First-principles data

21R-SiC (+2.25% shear deformation between [11-20] and [1-100]) was studied in GGA-PBEsol, where its mean distance to the nearest neighbour equals 1.879 Å, its shortest distance from Si to its first shell of neighbours equals 1.878 Å and its longest distance from Si to its first shell of neighbours equals 1.895 Å.

Within GGA-PBE, Hf2GeO6 [Immm] (in the unit cell of Hf2ZrO6) is found to have a mean distance to the nearest neighbour of 2.177 Å and a mean distance from the Ge site to its 8 nearest neighbours of 2.170 Å.

Within GGA-PBEsol, MgSiN2 [P3m1] (in the unit cell of MgGeN2) is found to have a mean distance to the nearest neighbour of 1.829 Å and a mean distance from the Si site to its first shell of neighbours of 1.666 Å.

Within GGA-PBEsol, an isolated sheet of BiNbS2Se2 (ε_biax = +4.5% in plane) is found to have a mean distance to the nearest neighbour of 2.529 Å, a height between the outermost atoms of 3.016 Å, a shortest distance from Se to its first shell of neighbours of 2.729 Å and a longest distance from Se to its first shell of neighbours of 2.900 Å.

Hf3GeO8 [P-43m] ((111) plane strained biaxially by +2%, remaining dimensions unchanged) was studied in GGA-PBE, where its mean distance to the nearest neighbour equals 1.988 Å, its shortest distance from Hf to its first shell of neighbours equals 2.105 Å and its longest distance from Hf to its first shell of neighbours equals 2.402 Å.

Within GGA-PBEsol, the hafnium vanadium nitride Hf4VN3 [P6_3/mmc] (in the unit cell of Hf4AlN3) is found to have a mean distance to the nearest neighbour of 2.320 Å and a mean distance from the V site to its 12 nearest neighbours of 3.016 Å.

Within GGA-PBE, the chromium vanadium oxide CrVO3 [R3c] (+3% shear deformation between [1-100] and [11-20]) is found to have a mean distance to the nearest neighbour of 1.962 Å, a shortest distance from Cr to its first shell of neighbours of 1.965 Å and a longest distance from Cr to its first shell of neighbours of 2.045 Å.

Within GGA-PBEsol, the barium strontium titanium oxide BaSrTi2O6 [P4/mmm] (in the unit cell of BaSrHf2O6) is found to have a mean distance to the nearest neighbour of 2.226 Å and a mean distance from the Ti site to its 6 nearest neighbours of 2.071 Å.

Within GGA-PBE, Sr2MnCoO6 [P4/mmm] (-1.5% biaxial strain in the (110) plane, other dimensions held) is found to have a mean distance to the nearest neighbour of 2.043 Å, a shortest distance from O to its first shell of neighbours of 1.889 Å and a longest distance from O to its first shell of neighbours of 1.940 Å.

the zinc telluride ZnTe [P6_3mc] ([0001] axis strained by +1%, remaining dimensions unchanged) was studied in GGA-PBEsol, where its mean distance to the nearest neighbour equals 2.628 Å, its shortest distance from Zn to its first shell of neighbours equals 2.627 Å and its longest distance from Zn to its first shell of neighbours equals 2.644 Å.

Within GGA-PBE, SnSiO4 [P-6m2] (on the lattice of GeSiO4) is found to have a mean distance to the nearest neighbour of 1.605 Å and a mean distance from the Sn site to its 4 nearest neighbours of 1.808 Å.

Within GGA-PBE, BaCaTiSnO6 [I-4] (in the unit cell of SrCaTiSnO6) is found to have a mean distance to the nearest neighbour of 2.099 Å and a mean distance from the Ba site to its 12 nearest neighbours of 2.832 Å.